When the (101) surface of tetragonal WO3 (P4/ncc) (6.6 Å film) is calculated with PBEsol, the average nearest-neighbor distance ⟨dNN⟩ is 1.789 Å, the film thickness measured between the outermost atomic centers is 5.988 Å and the shortest nearest-neighbor distance is 1.697 Å. We ran r2SCAN on the (110) surface of SrMg2Bi2 (C2/m) (9.0 Å film) and found that its average nearest-neighbor distance ⟨dNN⟩ is 2.970 Å, its film thickness measured between the outermost atomic centers is 7.662 Å and its shortest nearest-neighbor distance is 2.841 Å. When the (101) surface of Ag3Cu (P4/nmm) (8.4 Å film) is calculated with r2SCAN, the average nearest-neighbor distance ⟨dNN⟩ is 2.683 Å, the film thickness measured between the outermost atomic centers is 7.651 Å and the shortest nearest-neighbor distance is 2.404 Å. We ran HSE06 on the (1 0 0) facet of orthorhombic antiperovskite Sr₃SiO (3.5 Å slab) and found that its average nearest-neighbor distance ⟨dNN⟩ is 2.569 Å, its film thickness measured between the outermost atomic centers is 2.148 Å and its shortest nearest-neighbor distance is 2.408 Å.